First-principles data

wurtzite AlN [P63mc], C on N's site next to Zr on Al's site, charge -1, spin 1/2, about Cs symmetry, nucleus: Al with 1 C at 1.91 Å and 3 N at 1.91 to 1.93 Å, 3.29 Å from the atom with the most spin / HSE06 / ²⁷Al quadrupolar coupling constant -9.34 MHz / η<sub>Q</sub> 0.18 / N↑ − N↓ in the atom's Voronoi cell 0.010 electrons / net s-electron spin within the atom's projector augmented-wave sphere 0.003 electrons / atomic p spin population ρ<sub>p</sub> (PAW sphere) 0.004 electrons / N<sub>d</sub>↑ − N<sub>d</sub>↓ in the atom's PAW sphere 0.001 electrons